Calculated properties

Crystal; Symmetry; Case; Functional; Remark; Result
antiparallel bilayer CdI2-type ZnCl2, sliding AbC AcB → AbC BaC; -; stacking notation starts at the bottom, capitals mark anions; optB86b-vdW; the same calculation in r2SCAN+rVV10 missed its lab check; Frenkel–Kontorova width of a shear-type domain wall 3.15 nm
near-interfacial V_O in an amorphous HfO2/Al2O3 bilayer, both layers amorphous; -; 0.1 Å into the amorphous Al2O3 from interface 1, total charge +2, reaction: H in the O vacancy + H on a nearby anion → the vacancy + H2; HISS; "one path at one site in one model; the vacancy has moved by the end; not checked against measurements"; "reverse activation energy 1.43 eV; ΔE_rxn -0.91 eV"
an extra Li atom in amorphous W4N; -; relaxed from the largest voids, mean over sites; r²SCAN; "this method missed its lab check; a learned potential made the glass; some hops don't start from their lowest state; single hops understate the barrier to diffusion"; "lowest hopping barrier (single jump) 1.51 eV; dissolution energy at the saddle point of the lowest-barrier hop, relative to bulk Li 1.68 eV"
monoclinic HfO2; P21/c; Ti on Hf's site next to a vacancy of O, on the O site with 3 Hf neighbours at a mean 2.08 Å, net spin 1 μB at charge +1 and 2 μB at charge 0; r²SCAN; "the spin is unsure; such energies were too low in their lab check"; "photon energy of vertical emission on electron capture at charge +1, if radiative 0.31 eV; vertical optical ionization energy, electron to the conduction band, initial charge state 0 2.03 eV"
thermal ALD of Ti5Si3 with an Ti[N(CH3)2]4 half-cycle followed by a SiH2I2 half-cycle on Si/Ti-terminated Ti5Si3(0001); -; doses: 10 Pa for 2 s then 100 Pa for 10 s, with 5 s purges; a mean-field microkinetic model on RPBE//rev-vdW-DF2 (worse than guessing on published processes); "this model missed its lab check; the model has no sink for the precursor's carbon, so any that stays limits growth; no growth of Ti5Si3; that may be false, as this functional puts deposition too far uphill"; "net per-cycle Si growth at 100 °C 0.00 atoms/nm²; net per-cycle Ti growth at 100 °C 0.00 atoms/nm²; net per-cycle Si growth at 400 °C 0.00 atoms/nm²; net per-cycle Ti growth at 400 °C 0.00 atoms/nm²"
W; Im-3m; ordered alloy with Nb on 1 of 16 W sites, neutral W15Nb cell of symmetry Pm-3m, in tension along [100], other stresses relaxed; RPBE; "not checked against measurements; earlier instabilities weren't tested"; "ideal tensile strength (first maximum of the true stress) 27.8 GPa; engineering strain corresponding to the ideal tensile strength 15 %"
InGaZnO4 (amorphous, quench rate = 270 K/ps); -; "H atom (neighbours Zn at 1.63 Å (which has 3 O), Zn at 1.68 Å (4 O); nearest O at 2.56 and 2.79 Å) at an O vacancy holding one H (charge 0; as H on metal; the missing O was bonded to 2 In and 2 Zn; nearest metals Zn at 1.7 Å, Zn at 1.8 Å, Ga at 2.7 Å, In at 2.7 Å and Ga at 3.3 Å)"; r²SCAN; "not checked against measurements; a learned potential made the glass; it may ionize in a larger cell; this form is never the stable one in HSE06"; "¹H Fermi contact hyperfine coupling 9.9 MHz; ¹H A-tensor principal value (smallest by absolute value) 9.1 MHz; A_mid(¹H) (hyperfine principal value of intermediate magnitude) 9.3 MHz; ¹H hyperfine coupling tensor principal component (largest in magnitude) 11.3 MHz"
amorphous mixed oxide of indium, gallium and zinc in the atomic proportions 2:1:3; -; "Zn atom (bonded to 4 O; to 5 O without the defect; 2.57 Å from the defect) at an O vacancy (charge +2; the missing O was bonded to 1 In and 3 Zn; nearest metals Zn at 1.9 Å, Zn at 2.1 Å, In at 2.5 Å, Zn at 2.6 Å and Zn at 3.1 Å)"; r²SCAN; "not checked against measurements; a learned potential made the glass; without the cell's charged background, about 0.2 eV higher per unit of positive charge; with the core hole its sign may differ"; "Zn 1s binding energy shift in the initial-state approximation, relative to the Zn mean in the pristine film -0.27 eV; initial-state ΔBE(Zn 1s) vs. the same atom without the defect 0.15 eV"